Crystal & Space group & Functional & Remark & Magnetic moment [μB/atom] \\
\hline
O6 Sn3 W1 & C2/c, No. 15 & HSEsol & - & 0.00 \\
La1 Mn1 N2 & I$\bar{4}$2d, No. 122 & r2SCAN meta-GGA & - & 0.00 \\
Ba1 Bi2 Zn1 & I4/mmm, No. 139 & DFT (PBEsol) & - & 0.00 \\
stannite-type Cu$_2$ZnGeTe$_4$ & - & HSE06 hybrid DFT & - & 0.00 \\
Cu2 O7 P1 V1 & Cc, No. 9 & r²SCAN+U+rVV10 & - & 0.00 \\
K3NbTe4 & Pnma & r²SCAN+rVV10 & - & 0.00 \\
popovite (Cu$_5$O$_2$(AsO$_4$)$_2$) & - & r²SCAN+U+rVV10 & - & 0.00 \\
Au3 Cd5 Sr2 & Cmc2$_1$, No. 36 & r2SCAN meta-GGA & - & 0.00 \\
Ho1 In1 Rh1 & P$\bar{6}$2m, No. 189 & DFT (PBEsol) & 4f moments left out & 0.00 \\
F4 Hg1 Rb2 & I4/mmm, No. 139 & r²SCAN0 & - & 0.00 \\
Nb1 V2 & Fd$\bar{3}$m, No. 227 & r2SCAN meta-GGA & - & 0.00 \\
Be1 Hg3 Te4 & P$\bar{4}$3m, No. 215 & r²SCAN+rVV10 & - & 0.00 \\
Al1 Au3 Pd4 & C2/m, No. 12 & r2SCAN meta-GGA & - & 0.00 \\
Ga9 La3 Zn2 & Immm, No. 71 & r2SCAN meta-GGA & - & 0.00 \\
Dy2 Ho2 Ir3 & R$\bar{3}$m, No. 166 & r2SCAN meta-GGA & 4f moments left out & 0.00 \\
Bi16 O40 Ti1 Zr7 & Cm, No. 8 & r²SCANh & - & 0.00 \\
Ag1 Al1 S4 Zn2 & I$\bar{4}$2m, No. 121 & r2SCAN meta-GGA & - & 0.00 \\
TiCl & Fm-3m & r2SCAN meta-GGA & - & 0.00 \\
K1 O3 Ta1 & Pnma, No. 62 & r2SCAN meta-GGA & - & 0.00 \\
C1 Ga1 Hf2 & P6$_3$/mmc, No. 194 & r2SCAN meta-GGA & - & 0.00 \\
Bi2 S5 Te1 & P2$_1$/m, No. 11 & r²SCAN+rVV10 & - & 0.00 \\
P2 Pr1 Rh2 & P4/nmm, No. 129 & r2SCAN meta-GGA & 4f moments left out & 0.00 \\
TaBeGa & C2/m & r2SCAN meta-GGA & - & 0.00 \\
α-Hf$_2$O(PO$_4$)$_2$ & C2/m, No. 12 & r2SCAN meta-GGA & - & 0.00 \\
Ag2 Ba1 Mg5 & Immm, No. 71 & r2SCAN meta-GGA & - & 0.00 \\
B6 Nb2 Ti3 & Cmmm, No. 65 & DFT (PBEsol) & - & 0.00 \\
Au1 Cu8 Ge4 Hg3 S8 Te8 & Cm, No. 8 & r2SCAN meta-GGA & - & 0.00 \\
Hg1 O4 Sm2 & C2/m, No. 12 & HSE06 hybrid DFT & 4f moments left out & 0.00 \\
PdSi26C27 & F-43m & r2SCAN meta-GGA & the magnetic order is undecided & 0.00 \\
Ga16 La7 O36 W1 & Cm, No. 8 & r2SCAN meta-GGA & the magnetic order is undecided & 0.05 \\
Dy2Pd2Ge3 & Cmcm & r2SCAN meta-GGA & 4f moments left out & 0.00 \\
Pd3 Rh3 Zr2 & Pmmm, No. 47 & r2SCAN meta-GGA & the magnetic order is undecided & 0.13 \\